Calculated properties

Crystal & System & Theory & Remark & Result \\
\hline
bare TiN(100) & reaction MoO2Cl2 → MoO2Cl* + Cl* at a full inhibitor layer of benzaldehyde (bound by benzaldehyde → benzaldehyde*; 2.2 per nm²), less one molecule per cell,, 1.78 nm² cell, gas at 10 Pa & transition-state theory on r2SCAN+rVV10 & not checked against measurements; with estimated vibrations & Arrhenius activation energy of the reaction from the adsorbed state (400 °C) 1.11 eV; log10 of the prefactor of the reaction from the adsorbed state in s⁻¹ (400 °C) 13.2; log10 of the rate constant of the reaction from the adsorbed state in s⁻¹ (400 °C) 4.9; log10 of the reverse rate constant in s⁻¹ (400 °C) 11.3; log10 of the forward rate per site in s⁻¹, ignoring the reverse reaction (400 °C) 4.1 \\
clean (111) surface of copper & reaction Ru(tmm)(CO)3 → Ru(tmm)(CO)2* + CO* (Ru(tmm)(CO)3 = tricarbonyl(trimethylenemethane)ruthenium) at a full inhibitor layer of 1-hexene (bound by BuCHCH2 → C6H11* + ½ H2; 2.7 per nm²), less one molecule per cell,, 1.48 nm² supercell, gas pressure 10 Pa & transition-state theory on optB88-vdW//r2SCAN+rVV10 & not checked against measurements; an unconfirmed saddle; the inhibitors move aside, over an unknown barrier; with estimated vibrations & Arrhenius activation energy of the reaction from the adsorbed state (250 °C) 0.47 eV; log10 of the rate constant of the reaction from the adsorbed state in s⁻¹ (250 °C) 8.6; log10 of the reverse rate constant in s⁻¹ (250 °C) 1.5; log10 of the forward rate per site in s⁻¹, ignoring the reverse reaction (250 °C) -0.1 \\
amorphous SiO2 with 4.1 OH per nm² & reaction CCTBA → Co2(CO)5(C6H10)* + CO (CCTBA = dicobalt hexacarbonyl tert-butylacetylene) at a full inhibitor layer of (dimethylamino)trimethylsilane (bound by SiMe3(NMe2) + H* → SiC3H9* + C2H7N; 2.8 per nm²), 1.45 nm² cell, gas at 10 Pa & transition-state theory on rev-vdW-DF2//r2SCAN+rVV10 & not checked against measurements; from a constrained structure, not a true saddle; one patch of a glass that a learned potential made; the slab has a lower form; with estimated vibrations & Arrhenius activation energy of the reaction from the adsorbed state (250 °C) 4.34 eV; log10 of the rate constant of the reaction from the adsorbed state in s⁻¹ (250 °C) -27.2; log10 of the reaction probability per collision (250 °C) -42.0 \\
unpassivated, adsorbate-free p(2x2) Ge(100) with asymmetric surface dimers & reaction PH2(tBu) → PH(tBu)* + H* (PH2(tBu) = (tert-butyl)phosphine), 1.28 nm² supercell, gas pressure 10 Pa & transition-state theory on HSE06-D3(BJ)//r2SCAN+rVV10 & r2SCAN+rVV10 missed its lab check on sticking probabilities; a lower path may exist & Arrhenius activation energy of the reaction from the adsorbed state (250 °C) 0.93 eV; log10 of the rate constant of the reaction from the adsorbed state in s⁻¹ (250 °C) 3.8; log10 of the reverse rate constant in s⁻¹ (250 °C) 2.0; log10 of the forward rate per site in s⁻¹, ignoring the reverse reaction (250 °C) 3.7 \\
amorphous MoO3 with 4.1 OH per nm² (a model of molybdenum's native oxide), carrying the product of Mo(MeCp)(CO)2(NO) → Mo(MeCp)(CO)(NO)* + CO & reaction Mo(MeCp)(CO)(NO)* + H2 → MoH(CO)(NO)* + MeCpH, 1.46 nm² supercell, gas pressure 10 Pa & transition-state theory on r2SCAN+rVV10 & not checked against measurements; a higher saddle may lie on the way; a lower path may exist; a spin crossing wasn't calculated; one patch of a glass that a learned potential made; the precursor's own reaction is doubtful & Arrhenius activation energy of the reaction from the adsorbed state (250 °C) 1.59 eV; log10 of the prefactor of the reaction from the adsorbed state in s⁻¹ (250 °C) 11.5; log10 of the rate constant of the reaction from the adsorbed state in s⁻¹ (250 °C) -3.8; log10 of the reverse rate constant in s⁻¹ (250 °C) 3.5; log10 of the reaction probability per collision (250 °C) -16.9 \\
clean (0001) surface of ruthenium & reaction Rh(acac)3 → C15H20O6Rh* + H* (by C-H scission; Rh(acac)3 = tris(acetylacetonato)rhodium) at a full inhibitor layer of (dimethylamino)trimethylsilane (bound by SiMe3(NMe2) → SiC5H14N* + ½ H2; 1.9 per nm²), less one molecule per cell,, 1.57 nm² supercell, gas pressure 10 Pa & transition-state theory on rev-vdW-DF2//r2SCAN+rVV10 & not checked against measurements; a higher saddle may lie on the way; an unconfirmed saddle; with estimated vibrations & Arrhenius activation energy of the reaction from the adsorbed state (250 °C) 0.22 eV; log10 of the rate constant of the reaction from the adsorbed state in s⁻¹ (250 °C) 11.0; log10 of the reverse rate constant in s⁻¹ (250 °C) 6.6; log10 of the reaction probability per collision (250 °C) 0.0 \\
clean (110) surface of molybdenum & reaction [C4H9O3P]H* + MoF6 → [C4H9O3P]MoF5* + HF at a full inhibitor layer of butylphosphonic acid (bound by BuPO3H2 → PC4H10O3* + ½ H2; 5.9 per nm²), less one molecule per cell,, 1.54 nm² supercell, gas pressure 10 Pa & transition-state theory on optB88-vdW//r2SCAN+rVV10 & not checked against measurements; each molecule is taken to wait as the bound ion; from a constrained structure, not a true saddle; the adsorbed precursor is ionized, so this holds only at about one per cell; the reference layer relaxed to a lower form; the top may be a constrained point on the way into the layer; with estimated vibrations & Arrhenius activation energy of the reaction from the adsorbed state (400 °C) 1.64 eV; log10 of the rate constant of the reaction from the adsorbed state in s⁻¹ (400 °C) -0.1 \\
hydroxylated monoclinic HfO2(-111), with 2.3 terminal OH and 2.3 bridging OH per nm² & reaction O-H* + HfCl4 → O-HfCl3* + HCl at a full inhibitor layer of butanethiol (bound by BuSH + OH* → C4H9S* + H2O; 3.8 per nm²), less one molecule per cell,, 1.31 nm² cell, gas at 10 Pa & transition-state theory on optB88-vdW//r2SCAN+rVV10 & not checked against measurements; from a constrained structure, not a true saddle; with estimated vibrations & Arrhenius activation energy of the reaction from the adsorbed state (250 °C) 0.64 eV; log10 of the rate constant of the reaction from the adsorbed state in s⁻¹ (250 °C) 7.0; log10 of the reverse rate constant in s⁻¹ (250 °C) 12.5; log10 of the reaction probability per collision (250 °C) 0.0 \\